DFT results

Crystal  Symmetry  System  Functional  Result
monoclinic La5Nb2O12  C2/m, no. 12  +0.75% [100] uniaxial strain  r2SCAN  electronic density of states near the Fermi level (within about 0.4 eV) 0.106 states/eV per atom; E_strained − E_unstrained 0.408 meV per atom; uniaxial stress (+ tensile, − compressive) 1.248 GPa
orthorhombic Zr4FeN2  Cmcm, no. 63  spins antiparallel between neighbouring (001) planes  SOGGA  net magnetization 0.00 Bohr magnetons per atom